DFT results

Task: estimate the HSE06 + one-dimensional multiphonon theory result for sodium at the hafnium position in monoclinic HfO2 (space group P21/c, no. 14) (net spin 3 μB at charge +2 and 2 μB at charge +1) (remark: the spin is unsure; the same atoms are lower as another defect; the host also self-traps holes; such values missed their lab check badly, and real capture can be far faster).
Answer: direct multiphonon hole capture cross-section at 300 K, charge state +1 1e-18 cm², direct multiphonon hole capture cross-section at 150 K, charge state +1 1.6e-20 cm², direct multiphonon hole capture cross-section at 450 K, charge state +1 7.3e-18 cm², nonradiative hole capture coefficient at 300 K, direct multiphonon emission, for a centre initially in charge state +1 6.6e-12 cm³/s and E_a of the hole-capture cross-section σ_p(T) around 300 K (initial charge state q = +1) 0.14 eV